| Crystal | Symmetry | Case | Theory | Result | lab value |
|---|---|---|---|---|---|
| Cu6B12O25 | P1 | - | r2SCAN+U | crystal density 4.04 g/cm3; ΔE vs. competing phases 42 meV/atom | - |
| hexagonal ZnPdGa2Te5 | #194 | - | r2SCAN+rVV10 | crystal density 5.83 g/cm3; ΔE vs. competing phases 143 meV/atom; crystal binding energy relative to isolated atoms 3.04 eV/atom; N(E<sub>F</sub>) 0.25 per eV per atom | - |
| Ru7C | P-3m1 | - | r²SCAN | crystal density 11.91 g/cm3; ΔE vs. competing phases 55 meV/atom; crystal binding energy relative to isolated atoms 6.41 eV/atom | - |
| cubic Cu<sub>4</sub>(SO<sub>4</sub>)Te | P2<sub>1</sub>3 | - | r2SCAN+rVV10 | crystal density 5.60 g/cm3; ΔE vs. competing phases 117 meV/atom; crystal binding energy relative to isolated atoms 4.01 eV/atom | - |
| Sr3La2Sb4 | Pc | - | r²SCAN | crystal density 5.35 g/cm3; ΔE vs. competing phases 30 meV/atom; crystal binding energy relative to isolated atoms 3.97 eV/atom | - |
| monoclinic Mg<sub>4</sub>Si<sub>2</sub>O<sub>7</sub>(NH<sub>2</sub>)(OH) | Cm | - | r2SCAN+rVV10 | crystal density 2.15 g/cm3; ΔE vs. competing phases 101 meV/atom; crystal binding energy relative to isolated atoms 5.27 eV/atom | - |
| monoclinic SnNbO<sub>3</sub> | C2/c | - | r2SCAN+rVV10 | crystal density 5.95 g/cm3; N(E<sub>F</sub>) 0.08 per eV per atom | - |
| Sc3BeC2H2F | P63mc | - | r²SCAN | crystal density 3.33 g/cm3; ΔE vs. competing phases 46 meV/atom; crystal binding energy relative to isolated atoms 5.24 eV/atom | - |
| monoclinic RuPd<sub>3</sub>P<sub>5</sub> | C2/c | no spin | r2SCAN+rVV10 | crystal density 6.73 g/cm3; crystal binding energy relative to isolated atoms 4.61 eV/atom; N(E<sub>F</sub>) 0.283 per eV per atom | - |
| orthorhombic Ti<sub>3</sub>WN<sub>6</sub> | Fdd2 | - | r²SCAN | crystal density 6.13 g/cm3; crystal binding energy relative to isolated atoms 6.21 eV/atom | - |
| triclinic SnPO<sub>3</sub>Cl<sub>3</sub> | P-1 | - | r²SCAN | crystal density 2.31 g/cm3; ΔE vs. competing phases 12 meV/atom; crystal binding energy relative to isolated atoms 4.07 eV/atom | - |
| monoclinic Ca<sub>3</sub>WInAs<sub>5</sub> | Cm | no spin | r²SCAN | crystal density 5.25 g/cm3; crystal binding energy relative to isolated atoms 3.81 eV/atom; N(E<sub>F</sub>) 0.17 per eV per atom | - |
| V5B6 | Cmmm | - | r²SCAN | crystal density 5.59 g/cm3; ΔE vs. competing phases 4 meV/atom; crystal binding energy relative to isolated atoms 6.39 eV/atom; N(E<sub>F</sub>) 0.34 per eV per atom | - |
| tetragonal La<sub>2</sub>Ge<sub>3</sub>N<sub>4</sub> | P-42<sub>1</sub>m | - | r²SCAN | crystal density 6.11 g/cm3; crystal binding energy relative to isolated atoms 5.07 eV/atom | - |
| monoclinic TiTeF<sub>8</sub> | P2<sub>1</sub>/c | - | r2SCAN+rVV10 | crystal density 3.58 g/cm3; ΔE vs. competing phases 13 meV/atom; crystal binding energy relative to isolated atoms 4.40 eV/atom | - |
| orthorhombic iron oxyfluoride | Pnma | - | r2SCAN+U | crystal density 4.18 g/cm3; ΔE vs. competing phases 19 meV/atom | FeOF (rutile, P42/mnm): density = 4.53 g/cm³ (directly observed density) |
| monoclinic CaAlC<sub>2</sub> | P2<sub>1</sub>/m | - | r2SCAN+rVV10 | crystal density 2.84 g/cm3 | - |
| monoclinic Mg<sub>4</sub>Hf<sub>2</sub>TaV<sub>2</sub>N<sub>9</sub> | C2/m | - | r²SCAN | crystal density 7.72 g/cm3; ΔE vs. competing phases 64 meV/atom; crystal binding energy relative to isolated atoms 5.87 eV/atom; N(E<sub>F</sub>) 0.04 per eV per atom | - |
| triclinic Sc<sub>2</sub>MnAlBi | P1 | - | r2SCAN+rVV10 | crystal density 5.85 g/cm3; ΔE vs. competing phases 81 meV/atom; crystal binding energy relative to isolated atoms 4.15 eV/atom; N(E<sub>F</sub>) 0.50 per eV per atom | - |
| monoclinic SnGe<sub>2</sub> | C2/m | - | r²SCAN | crystal density 5.47 g/cm3; ΔE vs. competing phases 29 meV/atom; crystal binding energy relative to isolated atoms 3.64 eV/atom; N(E<sub>F</sub>) 0.00 per eV per atom | - |
| monoclinic InMoO<sub>6</sub> | P2 | - | r2SCAN+rVV10 | crystal density 4.20 g/cm3; ΔE vs. competing phases 79 meV/atom; crystal binding energy relative to isolated atoms 4.80 eV/atom | - |
| orthorhombic AuAs | Imma | no spin | r2SCAN+rVV10 | crystal density 11.14 g/cm3; crystal binding energy relative to isolated atoms 3.38 eV/atom; N(E<sub>F</sub>) 0.296 per eV per atom | - |
| La2Sn2O5 | P21/m | - | r2SCAN+rVV10 | crystal density 6.48 g/cm3; ΔE vs. competing phases 172 meV/atom; crystal binding energy relative to isolated atoms 5.92 eV/atom | - |
| hexagonal TiNb<sub>4</sub>Se<sub>8</sub> | P6<sub>3</sub>/mmc | - | r2SCAN+rVV10 | crystal density 6.53 g/cm3; ΔE vs. competing phases -19 meV/atom; crystal binding energy relative to isolated atoms 5.28 eV/atom; N(E<sub>F</sub>) 0.29 per eV per atom | - |